DFT results

## first transition state in the aqueous cleavage of the Si-Ge bond of Si(OH)2-Ge on an edge of a ten-atom cage cut from silicon and capped with H, as on a (100) face, with Si elsewhere (a cluster model of SiGe) by F⁻, 3 further explicit waters, etchant at 1 mol/L, associative path; at this point: Si-F forms
ωB97M-V/SMD//B3LYP-D4 results
Wiberg index of the scissile Si–Ge bond to the leaving group: 0.82
partial charge on the central Si from IAO population analysis: 1.22 e
IAO-derived partial atomic charge on the Ge being displaced: -0.19 e
WBI(Si–F, forming): 0.18